Calculated properties

- Pt₃CuAl₂ [No. 156], constrained to the Ni₃CuAl₂ lattice: mBEEF N(E) within ~0.2 eV of EF 0.427 states/eV per atom